Computed values

Formula	Symmetry	System	Theory	Result
titanium monosilicide	Cmmm	-	GGA-PBE	mean density of states in a window of roughly ±0.2 eV centred on E_F 0.536 states/eV per atom
VCoSi	-	(110) film, about 12 Å thick (on the ordered crystal's own axes), with Ga for the outermost Si	DFT-LDA	mean density of states in a window of roughly ±0.2 eV centred on E_F 0.633 states/eV per atom; maximum atom-resolved spin moment 0.000 μ_B